{"formula": "gas-phase ion-pair formation e⁻ + InH(NMe2) → InH⁺ + NMe2⁻ + e⁻", "xc": "r2SCAN-D4//ωB97X-D3(BJ)", "remark": "not checked against measurements", "thermochemical threshold at 0 K [eV]": 8.57}
{"formula": "gas-phase dissociative electron attachment e⁻ + WO2Me2 → W(O)Me2⁻ + O", "xc": "B2GP-PLYP-D3(BJ)//ωB97X-D3(BJ)", "remark": "not checked against measurements", "thermochemical threshold at 0 K [eV]": 6.78}
{"formula": "the gas-phase dissociative electron attachment e⁻ + SbH → Sb + H⁻", "xc": "ωB97M-V//ωB97X-D3(BJ)", "remark": "not checked against measurements", "thermochemical threshold at 0 K [eV]": 1.76}
{"formula": "polar dissociation of an isolated MoF₅(NH₂) molecule to MoF₄(NH₂)⁺ and F⁻ by electron impact", "xc": "r2SCAN-D4//ωB97X-D3(BJ)", "remark": "not checked against measurements", "thermochemical threshold at 0 K [eV]": 9.45}
{"formula": "gas-phase dissociative electron attachment e⁻ + GeMe2F2 → GeMeF2⁻ + CH3", "xc": "ωB97M-V//ωB97X-D3(BJ)", "remark": "not checked against measurements", "thermochemical threshold at 0 K [eV]": 0.96}
{"formula": "gas-phase dissociative electron attachment e⁻ + AlMe(OMe)2 → AlMe(OMe)⁻ + OCH3", "xc": "PBE0-D3(BJ)//ωB97X-D3(BJ)", "remark": "not checked against measurements", "thermochemical threshold at 0 K [eV]": 3.62}
{"formula": "gas-phase dissociative ionization e⁻ + B(SiMe3)Cl2 → BCl2 + SiMe3⁺ + 2 e⁻", "xc": "CCSD(T)//ωB97X-D3(BJ)", "remark": "not checked against measurements", "thermochemical threshold at 0 K [eV]": 10.12}
{"formula": "the gas-phase dissociative electron attachment e⁻ + TiH2F → TiH2 + F⁻", "xc": "ωB97M-V//ωB97X-D3(BJ)", "remark": "not checked against measurements; an electronic state is unsure", "thermochemical threshold at 0 K [eV]": 2.92}